Computed values

Crystal & Symmetry & Case & Theory & Remark & Result \\
\hline
organosilicate glass (SiCOH) with CH2 as a quarter of its bridges (modelled as Si32C16O48H32) & - & reaction Si-O + CH3OH → Si-OCH3 + H-O of one molecule with one Si-O bond, at one 1.64 Å bond picked for a low transition state, with the attacked Si bonded to 3 O and 1 C, and the leaving O to 2 Si at an angle of 131° to the bond & r2SCAN+rVV10 & not checked against measurements; the glass is a bond-switching model & energy of the pre-reaction complex relative to the gas-phase molecule and the bare glass -0.65 eV \\
one hydrogen atom incorporated on the cobalt sublattice of CoSi at 3.0 Å below the Co/Si-terminated (100) face & - & H sits at the side of the vacancy, whose formation is included & r2SCAN+rVV10 on rescaled rev-vdW-DF2 geometries & the same calculation in rev-vdW-DF2 missed its lab check on pure metals; the slab may have a lower magnetic state; the clean slab may be magnetic & defect formation energy of substitutional H at Co site, referenced to gaseous ½ H2 and ferromagnetic elemental Co 1.58 eV \\
interface model of orthorhombic Hf0.5Zr0.5O2(100) on a-SiO2 & - & added N atom (bonded to 1 Si at 1.63 Å, 1 Hf at 2.05 Å and 1 Zr at 2.06 Å; 0.3 Å into the orthorhombic Hf0.5Zr0.5O2 from the interface) at an O vacancy with added N (charge -1; 0.3 Å into the orthorhombic Hf0.5Zr0.5O2 from the interface) in a stack & r2SCAN ΔSCF on HSE06 geometries & atoms' shifts narrowly missed their lab check; one small model of the interface; the alloy is an ordered stand-in & core-level N 1s binding energy (from the valence band maximum of orthorhombic Hf0.5Zr0.5O2, calibrated to one measured line) 393.13 eV \\
GaAs & - & S_As-Zn_Ga complex, charge 0, C3v symmetry, atom: the defect's S, with 3 Ga and 1 Zn as neighbours & DFT-r2SCAN & - & on-site IFC along the stiffest principal axis (rest of the lattice fixed) 7.37 eV/Å²; self-force constant along the middle principal axis with the rest of the lattice frozen 7.36 eV/Å²; on-site force constant along the softest direction (all other atoms fixed) 6.29 eV/Å² \\
beta-Ga2O3 & - & C_O-Fe_Ga complex, charge +3, spin 2, on the Ga site with 6 O at a mean 2.00 Å and the O site with 3 Ga at a mean 1.87 Å, about Cs symmetry, nucleus: O with 3 Ga at 1.93 to 2.03 Å and 1 Fe at 1.97 Å, 1.97 Å from the atom with the most spin, mean of 2 alike & DFT-HSE06 & the sign means little, as η is near 1 & ¹⁷O quadrupole coupling constant -1.67 MHz; η 0.92 \\
hydroxylated wurtzite ZnO(0001), with 5.6 bridging OH per nm² & - & ordered monolayer of the aminosilane C14H16F17NSi (O-H* + R-SiMe2(NMe2) → O-SiMe2R* + HNMe2, R = 1H,1H,2H,2H-perfluorodecyl) & rev-vdW-DF2 & this kind of calculation missed its lab check; the polar slab has an unscreened field & grafting density that minimizes the energy per molecule (candidates 2.22 and 2.77) 2.77 molecules/nm² \\
Al3Ir & P63/mmc & free-standing 1.07 nm thick (11-20) film, 5 atomic layers, 300 K, current along [0001] & RPBE on rescaled r2SCAN geometries & not checked against measurements & G_ball/W 3.45 G₀/nm; specific ballistic conductance Gb/A 0.247 ×10¹⁵ S/m²; area-normalized ballistic conductance relative to bulk 0.656; ratio of electrical conductivity to that of the bulk for a common constant relaxation time 0.503 \\
elementary step Si2Cl6* → 2 SiCl3* on a TaSi2(10-12) slab with Si termination and 6.5 CH3/nm² precoverage & - & 1.53 nm² cell & harmonic transition-state theory on r2SCAN+rVV10//rev-vdW-DF2 & the same calculation in rev-vdW-DF2 missed its lab check on clean surfaces' barriers; the surface itself rearranges; the barrier may be too low, as DFT didn't follow the whole path; may be too fast, as any rise to the separated fragments isn't counted & log10 of the rate constant of the forward reaction in s⁻¹ at 200 °C -11.5; log10 of the rate constant of the forward reaction in s⁻¹ at 300 °C -7.0; log10 of the rate constant of the forward reaction in s⁻¹ at 400 °C -3.8; log10 of the reactive sticking coefficient at 300 °C, neglecting site blocking by the layer -19.4 \\
orthorhombic HfO2 & Pca21, orthorhombic & Si_Hf center, charge -2, C1 symmetry & DFT-r2SCAN & - & smallest bond length r(Si–O) at the defect centre 1.748 Å; net μ_spin 0 μB \\
amorphous In-Ga-Zn oxide (In:Ga:Zn = 3:2:1) & - & O atom (bonded to 3 In and 1 Ga; 2.86 Å from the defect) at an O vacancy holding one H (charge +1; as H on metal; the missing O was bonded to 3 In and 1 Ga; nearest metals In at 2.1 Å, In at 2.3 Å, In at 2.3 Å, Ga at 2.4 Å and Ga at 3.7 Å) & DFT-r2SCAN & not checked against measurements; a learned potential made the glass; without the cell's charged background, about 0.2 eV higher per unit of positive charge; with the core hole its sign may differ & initial-state O 1s core-level shift (CLS) from the mean O binding energy in the defect-free film 0.36 eV; initial-state O 1s core-level binding energy shift relative to the same atom in the defect-free structure 0.19 eV \\
CH3N(CH2)CH2CH2N(CH3)CH3_ads → CH3N(CH)CH2CH2N(CH3)CH3_ads + H_ads on aluminum-terminated Ni2Al3(10-11) & - & - & harmonic transition-state theory on r2SCAN+rVV10//rev-vdW-DF2 & the same calculation in rev-vdW-DF2 missed its lab check on barriers; the barrier may be too low, as DFT didn't follow the whole path & log10 of the rate constant of the forward reaction in s⁻¹ at 200 °C 1.5; log10 of the rate constant of the forward reaction in s⁻¹ at 300 °C 3.8; log10 of the rate constant of the forward reaction in s⁻¹ at 400 °C 5.4; lg(k_rev/s⁻¹) at 300 °C, site-normalised, unit coverages 3.7 \\
breaking of the Si-N bond by OH⁻(aq) in SiN_x modeled as the cluster Si(NH2)3-NH2 & - & 4 further explicit waters, etchant at 1 mol/L, associative path & ωB97M-V/SMD//B3LYP-D4 & this method missed its lab check; ωB97M-V's Si-N barriers are far below those from measured etch rates & free energy of activation ΔG_act (25 °C, max. rise from reactants or any prior minimum) 60.9 kJ mol⁻¹; log10 of the pseudo-first-order Eyring rate constant per bond in s⁻¹ at 25 °C and 1 mol/L etchant 2.1; decimal logarithm of the second-order Eyring rate coefficient per bond in dm³ mol⁻¹ s⁻¹ at 25 °C and infinite dilution 2.1 \\
orthorhombic PbZrO3 & Pbam, orthorhombic & B_Zr center, in the growth that favours it most, with chemical potentials relative to the elements of -5.11 eV for B and -9.04 eV for Zr & r2SCAN with HSE06 band edges & an unsure finite-size correction; not checked against measurements & defect formation energy ΔHD,q (q = -5, EF = EV) 17.29 eV \\
As dangling bond (backed by one Al, one Ga and one In) with added S near the interface of Al2O3 on As-terminated In0.5Ga0.5As(001) & - & 0.8 Å into the In0.5Ga0.5As from interface 2, the lower As-terminated (001) face of In0.5Ga0.5As against Al2O3 & DFT-HSE06 & one site in one model; the defect moves or rebonds away from this site; the site was built around H, so may be tight; a lower structure may be missing; the passivant also bonds to other atoms; a nearby site is lower; a lower state of another sort isn't counted; not checked against measurements & passivation reaction energy (negative if exothermic) exchanging atoms with orthorhombic S8 (Fermi level at mid-gap of In0.5Ga0.5As) -0.38 eV; passivation reaction energy (negative if exothermic) from H2S, releasing H2 (Fermi level at mid-gap of In0.5Ga0.5As) 0.04 eV \\
adsorbate-free α-quartz SiO2(0001) closed by ≡Si-O-Si≡ bridges & - & band of the rock of CH3 bonded to N (mixed with the antisymmetric N-C stretch of CH3 bonded to N; the 4th highest in wavenumber of 4 such; one mode per cell) at the reacting site after the step SiMe3(NMe2) → SiMe3* + NMe2*, 1.4 nm² cell & rev-vdW-DF2 & such values missed their lab check in r2SCAN+rVV10; the product may have lower forms & ω_harm 1049 cm-1 \\
the aqueous cleavage of the Si-O bond of Si(OH)2-O in the ring Si(OH)2O(SiH2O)4 (a cluster model of SiO2) by H3PO4 with H3O⁺ & - & 3 further explicit waters, etchant at 1 mol/L, its parts already together, associative path & ωB97M-V/SMD//B3LYP-D4 & this method missed its lab check & free energy of activation ΔG_act (25 °C, max. rise from reactants or any prior minimum) 64.9 kJ mol⁻¹; log10 k (Eyring, per bond, k in s⁻¹, 25 °C, 1 M preassociated etchant) 1.4 \\
InAlP2 (P-4m2) with 6.25% of the P sites occupied by C (1.4×10²¹ cm⁻³) & - & ordered alloy, periodic array of neutral dopants, at the undoped r2SCAN lattice, no spin-orbit coupling & TASK on r2SCAN geometries & not checked against measurements & shift with doping of the lowest-lying state of the split conduction band minimum (CBM) 0.028 eV; unfolding weight of the lowest-energy CBM sublevel 83 %; conduction band edge shift ΔEc on doping (second-lowest split level) 0.517 eV; unfolding weight of the second CBM sublevel in order of increasing energy 7 % \\
cubic BN & F-43m, cubic & vanadium-on-B substitution, net spin 0 μB at charge +2 and 1 μB at charge +1 & DFT-HSE06 & such values missed their lab check & luminescence band width at 0 K for capture of an electron by the defect with charge +2 0.63 eV \\
amorphous indium-zinc oxide (1:1 In:Zn) & - & O atom (bonded to 2 In and 2 Zn; 3.18 Å from the defect) at an O vacancy holding two H (charge +2; as one H on metal and a hydroxyl; the missing O was bonded to 3 In and 1 Zn; nearest metals Zn at 1.8 Å, In at 2.2 Å, In at 2.3 Å, In at 2.8 Å and In at 3.0 Å) & DFT-r2SCAN & not checked against measurements; a learned potential made the glass; without the cell's charged background, about 0.2 eV higher per unit of positive charge; with the core hole its sign may differ & initial-state O 1s core-level shift (CLS) from the mean O binding energy in the defect-free film -0.22 eV; initial-state O 1s core-level binding energy shift relative to the same atom in the defect-free structure 0.17 eV \\
reaction Zr(CH3O)(MeCp)2(CH3)(g) + 2 SiH4(g) → ZrSi2(s) + 2 cyclo[C(CH2)CHCHCHCH](g) + 1/2 C2H2(g) + CO(g) + 15/2 H2(g) & - & - & RPBE//rev-vdW-DF2 & this method missed its lab check, putting depositions too far uphill & ΔEel for the reaction 6.41 eV; reaction free energy ΔG(T = 200 °C, pi = 1 bar for each gas) 0.54 eV; reaction free energy ΔG(T = 300 °C, pi = 1 bar for each gas) -0.47 eV; reaction free energy ΔG(T = 400 °C, pi = 1 bar for each gas) -1.49 eV \\
amorphous indium gallium zinc oxide with an atomic ratio of In:Ga:Zn = 1:1:2 & - & O atom (bonded to 1 In and 2 Ga; 2.29 Å from the defect) at an O vacancy holding one H (charge -1; as H on metal; the missing O was bonded to 1 In, 1 Ga and 2 Zn; nearest metals In at 1.6 Å, Ga at 1.6 Å, Zn at 2.5 Å, Ga at 2.9 Å and Zn at 2.9 Å) & HSE06 on r2SCAN geometries & such values missed their lab check; a learned potential made the glass; metals trap two of the electrons, and in HSE06 such forms are almost never as stable as charge +1 & ¹⁷O QCC (C_Q) 5.66 MHz \\
TiAl & P4/mmm & Ar migration by the interstitial mechanism & r2SCAN+rVV10 on rescaled r2SCAN geometries & not checked against measurements; run without spin, though r2SCAN would give the crystal moments; reaching this path from the most stable site may cost more & migration energy for three-dimensional diffusion excluding zero-point energy 1.33 eV; energy barrier to diffusion in 3D with zero-point vibrational energy from r2SCAN 1.31 eV \\
Ge & - & C_Ge-F_i complex, at the measured lattice, charge -1, C2v symmetry, atom: the defect's C, with 4 Ge as neighbours & DFT-r2SCAN & the cell may be too small & largest wavenumber from the one-atom partial Hessian (rest of the lattice frozen) 539 cm-1; Einstein-oscillator wavenumber ν̃_E for one atom vibrating along its second-stiffest axis in an otherwise rigid lattice 510 cm-1; Einstein-oscillator wavenumber ν̃_E for one atom vibrating along its axis of smallest force constant in an otherwise rigid lattice 480 cm-1 \\
AlN & - & S_N-Si_Al complex, charge 0 & DFT-r2SCAN & - & Bader charge of one Al atom 5.9 Å from the defect center 2.40 e \\